Relaxed structures from a DFT study of Be on Al's site at the Al core of the 30° Shockley partial in AlSb (F-43m)

They can include metastable forms and reference structures, such as a clean host or a free molecule. Learned potentials proposed many of the starting structures, and made any amorphous part.

The defect in the dipole's cell (Al287BeSb288, charge +1), relaxed in r2SCAN:
576
Lattice="23.3494 -21.4254 1.0394 22.1577 21.4254 -0.9375 0 0 17.4789" pbc="T T T"
Sb 13.611 10.244 -0.394
Al 16.152 11.132 -0.267
Al 31.301 11.126 -0.332
Sb 18.732 6.683 -0.208
Sb 26.315 6.668 -0.168
Al 21.261 7.563 -0.17
Al 28.831 7.555 -0.219
Sb 21.229 10.238 -0.192
Sb 28.792 10.226 -0.237
Al 23.755 11.122 -0.184
Sb 16.178 13.818 -0.249
Sb 23.754 13.798 -0.153
Al 18.719 14.7 -0.168
Al 26.273 14.686 -0.183
Sb 23.873 3.106 -0.078
Al 18.804 4.01 -0.132
Al 26.386 3.996 -0.094
Sb 18.784 17.379 -0.086
Sb 26.297 17.362 -0.105
Al 21.324 18.285 -0.054
Sb 14.121 -0.49 0.139
Sb 21.498 -0.453 0.068
Al 24.01 0.436 0.054
Al 16.577 0.455 0.054
Al 14.143 -3.172 0.3
Al 29.262 -3.112 0.283
Sb 31.905 -7.572 0.435
Al 11.685 -6.871 0.498
Al 34.438 -6.638 0.54
Sb 11.712 -4.24 0.506
Sb 34.463 -3.932 0.456
Sb 9.138 -7.642 0.638
Al 6.643 -3.155 0.767
Al 37.018 -3.051 0.894
Sb 6.694 -0.461 0.923
Al 4.246 0.484 1.029
Sb 44.871 -0.458 1.138
Al 42.37 0.457 1.192
Sb 37.146 -0.38 1.3
Sb 4.607 3.14 1.312
Al 7.177 4.007 1.391
Sb 7.236 6.687 1.496
Al 37.504 4.086 1.604
Sb 37.612 6.746 1.643
Sb 34.979 3.319 1.686
Al 9.788 7.54 1.705
Sb 12.441 3.07 1.828
Al 32.601 7.606 1.78
Sb 32.569 10.269 1.831
Al 12.342 11.161 1.768
Sb 14.912 6.679 1.872
Sb 17.429 10.245 1.93
Sb 10.434 -0.672 1.995
Al 14.97 4.001 1.958
Al 30.186 4.004 1.991
Sb 22.528 6.672 2.024
Sb 30.101 6.682 1.955
Al 17.448 7.566 1.961
Al 25.05 7.556 2.015
Sb 25.013 10.229 1.998
Al 19.963 11.128 1.989
Al 27.532 11.114 1.955
Sb 19.977 13.807 2.018
Sb 27.52 13.785 1.985
Al 22.506 14.697 2.041
Sb 20.081 3.115 2.078
Sb 27.672 3.115 2.087
Al 22.603 3.999 2.096
Sb 22.557 17.374 2.124
Al 25.082 18.28 2.106
Sb 25.292 -0.459 2.248
Sb 32.74 -0.447 2.18
Al 27.791 0.447 2.231
Al 22.915 -17.388 2.345
Sb 17.739 -0.449 2.299
Al 12.82 0.444 2.256
Al 20.248 0.447 2.255
Sb 20.392 -18.293 2.377
Sb 22.989 -14.714 2.434
Al 25.518 -13.825 2.449
Sb 22.928 -4.015 2.384
Al 17.88 -3.122 2.408
Al 25.447 -3.128 2.396
Al 17.961 -13.8 2.498
Sb 17.974 -11.132 2.529
Sb 25.543 -11.148 2.483
Al 28.075 -10.264 2.534
Al 20.49 -10.246 2.482
Sb 20.469 -7.574 2.467
Sb 28.068 -7.586 2.508
Al 15.42 -6.706 2.549
Al 22.988 -6.688 2.454
Sb 15.379 -4.031 2.5
Sb 30.56 -4.015 2.5
Al 30.599 -6.694 2.592
Al 10.398 -3.287 2.617
Al 33.078 -3.074 2.558
Al 35.031 0.815 2.581
Sb 33.164 -11.187 2.696
Al 12.93 -10.286 2.67
Sb 12.921 -7.624 2.709
Sb 35.715 -7.566 2.752
Al 7.875 -6.763 2.837
Sb 7.884 -4.097 2.901
Al 38.262 -6.702 2.966
Sb 38.323 -4.019 3.043
Al 8.155 0.453 2.997
Al 40.884 -3.139 3.147
Sb 3.076 -0.462 3.22
Al 0.586 0.461 3.268
Sb 41.133 -0.468 3.36
Al 38.641 0.424 3.427
Sb 8.499 3.078 3.562
Sb 38.781 3.116 3.715
Al 36.358 7.617 3.846
Al 11.077 3.905 3.945
Sb 11.073 6.609 3.92
Al 33.889 4.178 3.962
Sb 33.825 6.819 3.993
Al 13.609 7.545 4.034
Sb 13.612 10.241 3.976
Al 31.311 11.135 4.032
Al 28.835 7.568 4.135
Sb 28.798 10.24 4.131
Al 16.151 11.129 4.103
Sb 16.175 13.814 4.121
Sb 16.259 3.112 4.184
Sb 31.437 3.122 4.191
Al 18.794 4.001 4.242
Sb 18.725 6.677 4.163
Sb 26.322 6.674 4.201
Al 21.256 7.561 4.2
Sb 21.23 10.238 4.178
Al 23.757 11.126 4.185
Sb 23.764 13.804 4.216
Al 18.715 14.695 4.206
Al 26.287 14.696 4.186
Sb 23.886 3.112 4.29
Al 26.399 4.002 4.262
Sb 18.775 17.373 4.291
Sb 26.337 17.376 4.264
Al 21.311 18.28 4.322
Sb 21.542 -0.451 4.435
Sb 29.034 -0.457 4.446
Al 24.045 0.443 4.427
Al 31.528 0.436 4.384
Sb 24.163 -18.289 4.521
Al 26.701 -17.386 4.543
Al 16.413 0.448 4.45
Al 19.13 -17.389 4.572
Sb 26.779 -14.711 4.637
Al 21.73 -13.819 4.627
Sb 24.258 -7.579 4.647
Sb 19.153 -4.016 4.59
Sb 26.73 -4.023 4.601
Al 21.663 -3.122 4.561
Al 29.251 -3.12 4.647
Sb 13.882 -0.47 4.565
Sb 19.211 -14.713 4.661
Al 29.319 -13.828 4.709
Sb 21.749 -11.142 4.663
Sb 29.357 -11.144 4.732
Al 24.273 -10.255 4.664
Al 16.718 -10.25 4.725
Sb 16.698 -7.582 4.718
Al 19.21 -6.688 4.655
Al 26.785 -6.697 4.678
Al 14.1 -3.14 4.674
Sb 14.213 -11.154 4.822
Sb 31.914 -7.563 4.798
Sb 34.481 -3.911 4.791
Al 31.897 -10.26 4.854
Al 11.625 -6.695 4.874
Al 34.446 -6.621 4.897
Sb 11.59 -3.998 4.89
Sb 9.13 -7.622 5.009
Al 6.707 -3.162 5.133
Al 37.065 -3.106 5.229
Sb 6.965 -0.477 5.238
Al 35.12 0.751 5.211
Al 4.434 0.452 5.367
Sb 44.833 -0.463 5.531
Sb 37.43 -0.472 5.633
Al 42.348 0.46 5.581
Sb 4.633 3.125 5.673
Al 7.192 3.998 5.742
Al 37.609 4.105 5.926
Sb 7.246 6.681 5.853
Sb 37.632 6.76 6.009
Sb 35.123 3.259 6.124
Al 9.793 7.541 6.067
Al 12.342 11.164 6.134
Sb 12.4 3.045 6.221
Sb 14.899 6.661 6.247
Al 32.58 7.636 6.198
Sb 32.566 10.291 6.216
Al 14.947 3.977 6.337
Sb 30.091 6.688 6.321
Al 17.438 7.557 6.333
Sb 17.425 10.238 6.301
Al 27.531 11.11 6.325
Sb 20.087 3.117 6.444
Al 30.158 4.015 6.351
Sb 22.53 6.674 6.392
Al 25.051 7.556 6.382
Sb 25.012 10.229 6.368
Al 19.961 11.124 6.36
Sb 19.978 13.803 6.389
Sb 27.515 13.78 6.361
Al 22.508 14.696 6.409
Sb 32.996 -0.377 6.525
Sb 27.657 3.112 6.461
Al 22.608 4.002 6.461
Sb 22.562 17.375 6.49
Al 25.088 18.286 6.465
Sb 17.765 -0.454 6.602
Sb 25.295 -0.457 6.64
Al 20.265 0.449 6.592
Al 27.798 0.443 6.618
Sb 20.384 -18.289 6.738
Al 22.91 -17.384 6.714
Sb 22.988 -14.709 6.803
Al 25.515 -13.814 6.82
Sb 20.471 -7.569 6.844
Al 22.991 -6.686 6.828
Sb 15.381 -4.036 6.841
Sb 22.931 -4.013 6.761
Al 17.882 -3.125 6.763
Al 25.45 -3.127 6.768
Al 12.667 0.426 6.807
Al 17.983 -13.791 6.861
Sb 17.981 -11.123 6.902
Sb 25.547 -11.137 6.852
Al 28.081 -10.253 6.905
Al 20.498 -10.241 6.854
Sb 28.082 -7.572 6.876
Al 15.427 -6.708 6.903
Sb 30.593 -3.991 6.855
Al 33.118 -3.037 6.893
Al 12.935 -10.286 7.003
Sb 12.924 -7.626 7.003
Al 30.617 -6.676 6.955
Sb 33.165 -11.186 7.062
Sb 35.711 -7.562 7.115
Al 7.87 -6.775 7.221
Al 10.373 -3.283 7.193
Al 38.262 -6.718 7.342
Sb 7.864 -4.113 7.31
Sb 38.322 -4.035 7.421
Al 40.88 -3.144 7.526
Sb 3.111 -0.454 7.524
Al 0.612 0.461 7.605
Al 7.999 0.481 7.553
Sb 10.369 -0.665 7.809
Sb 41.121 -0.468 7.768
Al 38.656 0.496 7.8
Sb 8.461 3.109 7.952
Sb 38.812 3.159 8.09
Al 36.371 7.636 8.209
Al 11.055 3.921 8.327
Al 33.863 4.104 8.319
Sb 11.064 6.621 8.293
Sb 13.61 10.245 8.343
Sb 33.858 6.761 8.358
Al 13.604 7.549 8.403
Al 31.299 11.128 8.418
Sb 18.73 6.685 8.532
Al 28.826 7.559 8.511
Sb 21.229 10.239 8.549
Sb 28.79 10.229 8.503
Al 16.152 11.127 8.476
Sb 16.179 13.812 8.498
Sb 16.28 3.113 8.55
Sb 31.407 3.146 8.561
Al 18.804 4.012 8.608
Al 26.387 4 8.636
Sb 26.312 6.671 8.572
Al 21.26 7.564 8.569
Al 23.755 11.122 8.556
Sb 23.754 13.798 8.588
Al 18.72 14.696 8.577
Al 26.273 14.687 8.558
Sb 26.296 17.362 8.637
Al 31.644 0.49 8.674
Sb 23.876 3.108 8.662
Sb 18.784 17.376 8.665
Al 21.326 18.283 8.694
Sb 21.503 -0.449 8.813
Sb 29.139 -0.449 8.793
Al 24.016 0.438 8.802
Al 16.574 0.456 8.794
Sb 24.166 -18.288 8.885
Al 26.707 -17.39 8.902
Al 21.651 -3.12 8.932
Sb 14.119 -0.49 8.879
Al 19.17 -17.377 8.951
Sb 19.22 -14.703 9.033
Sb 26.782 -14.713 8.998
Al 21.74 -13.812 8.999
Sb 21.758 -11.137 9.034
Al 24.282 -10.249 9.036
Sb 24.27 -7.573 9.017
Al 19.198 -6.683 9.026
Al 26.798 -6.688 9.046
Sb 19.137 -4.01 8.962
Sb 26.751 -4.011 8.969
Al 14.142 -3.171 9.04
Al 29.28 -3.121 9.006
Al 29.325 -13.839 9.073
Sb 29.357 -11.153 9.099
Al 16.711 -10.246 9.095
Sb 16.683 -7.575 9.091
Sb 14.193 -11.124 9.192
Al 31.896 -10.267 9.222
Sb 31.909 -7.568 9.166
Al 11.685 -6.87 9.239
Sb 11.712 -4.24 9.247
Sb 34.457 -3.926 9.154
Al 34.441 -6.638 9.268
Sb 9.138 -7.64 9.384
Al 6.643 -3.156 9.508
Al 37.029 -3.152 9.595
Sb 6.693 -0.462 9.667
Al 4.244 0.483 9.776
Sb 37.345 -0.472 9.934
Sb 44.88 -0.46 9.9
Al 42.383 0.458 9.96
Sb 4.605 3.14 10.053
Al 7.175 4.007 10.131
Sb 7.235 6.687 10.235
Al 37.638 4.117 10.307
Sb 37.627 6.768 10.379
Al 9.788 7.54 10.444
Al 35.097 0.733 10.451
Al 12.341 11.159 10.505
Sb 12.441 3.071 10.567
Sb 35.108 3.329 10.558
Sb 14.911 6.68 10.612
Al 32.595 7.603 10.571
Sb 32.574 10.265 10.584
Sb 10.434 -0.672 10.734
Al 14.969 4.002 10.697
Sb 30.094 6.69 10.693
Al 17.447 7.567 10.703
Sb 17.428 10.246 10.675
Sb 25.013 10.23 10.738
Al 19.963 11.127 10.731
Al 27.531 11.113 10.697
Sb 27.52 13.784 10.725
Sb 20.081 3.116 10.817
Sb 27.655 3.109 10.829
Al 22.604 4.001 10.835
Al 30.148 4.022 10.752
Sb 22.527 6.673 10.764
Al 25.048 7.557 10.757
Sb 19.976 13.806 10.763
Al 22.506 14.696 10.783
Al 25.083 18.28 10.849
Sb 22.557 17.373 10.87
Sb 25.326 -0.455 10.985
Sb 32.833 -0.451 10.986
Sb 17.736 -0.45 11.038
Al 12.82 0.444 10.995
Al 20.243 0.448 10.994
Al 27.839 0.442 10.959
Sb 20.394 -18.29 11.123
Al 22.921 -17.386 11.089
Sb 22.936 -4.011 11.123
Al 17.879 -3.122 11.148
Al 25.458 -3.126 11.133
Sb 22.991 -14.711 11.175
Al 17.986 -13.791 11.232
Al 25.52 -13.822 11.189
Sb 25.547 -11.143 11.223
Al 20.498 -10.241 11.221
Sb 20.474 -7.569 11.207
Sb 28.077 -7.578 11.247
Al 22.994 -6.684 11.193
Sb 15.378 -4.032 11.24
Sb 30.579 -4.007 11.234
Sb 17.98 -11.125 11.268
Al 28.081 -10.26 11.273
Al 15.421 -6.707 11.289
Al 30.612 -6.693 11.329
Al 33.12 -3.122 11.299
Sb 33.162 -11.187 11.434
Al 12.936 -10.289 11.414
Sb 12.921 -7.627 11.449
Al 10.398 -3.287 11.358
Sb 35.709 -7.565 11.489
Al 7.876 -6.764 11.583
Sb 7.885 -4.099 11.643
Al 38.258 -6.713 11.713
Al 8.158 0.454 11.737
Sb 38.308 -4.023 11.797
Al 40.871 -3.143 11.891
Sb 3.074 -0.463 11.969
Al 0.583 0.46 12.027
Sb 41.071 -0.459 12.113
Al 38.598 0.514 12.168
Sb 8.5 3.079 12.3
Sb 38.783 3.169 12.491
Al 36.372 7.604 12.602
Al 11.078 3.906 12.685
Sb 11.073 6.611 12.659
Sb 13.61 10.243 12.716
Al 33.846 4.111 12.821
Sb 33.848 6.763 12.755
Al 13.609 7.546 12.773
Al 16.149 11.133 12.847
Al 31.314 11.125 12.789
Sb 16.258 3.111 12.923
Sb 18.724 6.676 12.903
Sb 26.32 6.674 12.939
Al 21.255 7.56 12.941
Al 28.833 7.568 12.89
Sb 21.23 10.236 12.918
Sb 28.798 10.238 12.872
Al 23.756 11.124 12.926
Sb 16.169 13.822 12.872
Al 18.711 14.7 12.947
Al 26.288 14.694 12.927
Sb 23.885 3.11 13.029
Sb 31.386 3.151 12.958
Al 18.793 4 12.982
Al 26.397 4.002 13.014
Sb 23.765 13.802 12.956
Sb 18.764 17.38 13.037
Sb 26.34 17.374 13.003
Al 21.305 18.281 13.064
Sb 21.543 -0.453 13.166
Sb 29.079 -0.461 13.185
Al 16.41 0.448 13.19
Al 24.046 0.441 13.152
Al 31.558 0.5 13.158
Sb 24.163 -18.289 13.267
Al 19.155 -17.378 13.328
Al 26.701 -17.387 13.286
Sb 19.153 -4.019 13.328
Sb 26.74 -4.018 13.341
Al 21.663 -3.124 13.299
Sb 13.881 -0.472 13.304
Sb 19.211 -14.704 13.408
Sb 26.777 -14.711 13.378
Al 21.734 -13.815 13.369
Al 29.318 -13.83 13.449
Sb 21.75 -11.139 13.404
Al 24.276 -10.252 13.404
Sb 24.262 -7.576 13.387
Al 19.208 -6.691 13.394
Al 26.791 -6.695 13.418
Al 14.099 -3.142 13.414
Al 29.269 -3.131 13.39
Sb 29.354 -11.147 13.472
Al 16.717 -10.257 13.467
Sb 16.697 -7.588 13.458
Sb 31.906 -7.57 13.542
Sb 14.21 -11.166 13.565
Al 31.895 -10.267 13.595
Al 11.625 -6.699 13.617
Al 34.441 -6.651 13.647
Sb 11.59 -4.001 13.63
Sb 34.459 -3.941 13.556
Sb 9.132 -7.629 13.753
Al 6.709 -3.161 13.873
Al 37.022 -3.126 13.98
Sb 6.971 -0.477 13.978
Al 4.442 0.452 14.108
Sb 44.792 -0.46 14.275
Sb 37.3 -0.441 14.326
Al 42.295 0.463 14.343
Sb 4.637 3.124 14.413
Al 7.195 3.999 14.481
Sb 7.246 6.681 14.592
Al 37.561 4.102 14.719
Sb 37.617 6.758 14.778
Al 9.794 7.541 14.807
Al 35.068 0.801 14.913
Al 12.342 11.16 14.877
Sb 12.401 3.045 14.96
Sb 14.899 6.661 14.986
Al 32.61 7.584 15
Sb 17.425 10.238 15.04
Sb 32.574 10.251 14.956
Sb 35.027 3.387 15.092
Al 14.948 3.977 15.076
Sb 22.53 6.671 15.131
Sb 30.095 6.69 15.064
Al 17.438 7.556 15.072
Al 25.051 7.554 15.125
Sb 25.013 10.227 15.107
Al 19.96 11.124 15.098
Al 27.531 11.108 15.068
Sb 19.978 13.803 15.125
Sb 27.516 13.778 15.1
Al 22.508 14.696 15.146
Sb 20.086 3.114 15.182
Sb 27.658 3.113 15.207
Al 22.607 3.999 15.202
Al 30.161 4.02 15.186
Sb 22.563 17.374 15.225
Al 25.089 18.285 15.201
Sb 17.764 -0.457 15.339
Al 20.264 0.446 15.326
Al 27.784 0.446 15.348
Sb 25.286 -0.461 15.361
Sb 32.823 -0.45 15.383
Sb 20.379 -18.29 15.497
Al 22.908 -17.385 15.46
Sb 22.983 -14.711 15.547
Sb 22.929 -4.016 15.498
Al 17.88 -3.128 15.501
Al 25.448 -3.129 15.507
Al 12.669 0.426 15.547
Al 17.971 -13.798 15.612
Al 25.512 -13.817 15.561
Sb 17.974 -11.13 15.646
Sb 25.543 -11.14 15.593
Al 28.077 -10.259 15.647
Al 20.491 -10.246 15.596
Sb 20.468 -7.573 15.583
Sb 28.074 -7.579 15.619
Al 15.424 -6.714 15.644
Al 22.988 -6.689 15.567
Sb 15.38 -4.04 15.58
Sb 30.572 -4.008 15.613
Sb 12.924 -7.636 15.742
Al 30.608 -6.693 15.705
Al 33.111 -3.118 15.691
Sb 33.165 -11.187 15.803
Al 12.931 -10.297 15.752
Sb 35.709 -7.566 15.867
Al 10.374 -3.282 15.932
Al 7.87 -6.773 15.959
Sb 7.864 -4.111 16.048
Al 38.251 -6.691 16.088
Sb 38.292 -3.999 16.186
Al 40.858 -3.132 16.268
Sb 3.109 -0.454 16.256
Al 0.609 0.461 16.333
Al 8.003 0.482 16.291
Sb 10.371 -0.665 16.548
Sb 41.009 -0.45 16.51
Al 38.51 0.506 16.637
Sb 8.463 3.11 16.691
Sb 38.773 3.166 16.872
Sb 11.065 6.621 17.032
Al 36.297 7.599 16.978
Al 11.057 3.922 17.067
Sb 33.841 6.59 17.121
Al 13.605 7.549 17.143
Be 33.811 4.126 17.178
Sb 16.28 3.112 17.29
Sb 31.54 3.214 17.31
Sb 29.06 -0.444 17.537
Al 31.519 0.561 17.505
Sb 24.169 -18.29 17.625
Al 26.709 -17.39 17.64
Al 19.138 -17.383 17.701
Sb 26.781 -14.715 17.737
Al 21.728 -13.817 17.741
Sb 19.134 -4.015 17.7
Sb 26.739 -4.015 17.71
Al 21.647 -3.124 17.669
Sb 19.209 -14.709 17.781
Al 29.324 -13.841 17.812
Sb 29.356 -11.156 17.84
Sb 21.751 -11.142 17.774
Al 16.695 -10.261 17.839
Al 24.275 -10.253 17.776
Sb 16.677 -7.587 17.831
Sb 24.262 -7.577 17.757
Al 19.192 -6.69 17.765
Al 26.789 -6.692 17.789
Sb 14.18 -11.152 17.936
Al 31.895 -10.269 17.964
